When Ca2Ni4InSi3 (P-4m2) is calculated with DFT-r2SCAN, the avg. Bader charge (Ca) is 1.39 e, the avg. Bader charge (Ni) is -0.63 e, the avg. Bader charge (In) is 0.20 e and the avg. Bader charge (Si) is -0.15 e. We ran DFT-r2SCAN on WNi (P2_1/m) and found that its avg. Bader charge (W) is 0.40 e and its avg. Bader charge (Ni) is -0.40 e. We ran DFT-r2SCAN on Y2Pd3Ag4 (C2/m) and found that its avg. Bader charge (Y) is 1.73 e, its avg. Bader charge (Pd) is -0.71 e and its avg. Bader charge (Ag) is -0.33 e. When AcCH (C2/m) is calculated with DFT-r2SCAN, the avg. Bader charge (Ac) is 1.85 e, the avg. Bader charge (C) is -1.06 e and the avg. Bader charge (H) is -0.79 e.